Simulation summary

- bare Cu(111) slab, MoCl5 adsorbed on a full inhibitor layer of 3-hexyne (bound by hexyne → C6H9* + ½ H2; 2.7 per nm²), less one molecule per cell,, 1.48 nm² supercell: r2SCAN+rVV10 (remark: the inhibitors move aside, over an unknown barrier) minimum Cl(molecule)–Cu(surface) distance 2.32 Å, minimum Mo(molecule)–Cu(surface) distance 2.59 Å, Δz of the precursor's Mo from the undisturbed layer's top heavy atom, positive above it -1.1 Å, q<sub>Bader</sub> of the adsorbed molecule -1.43 e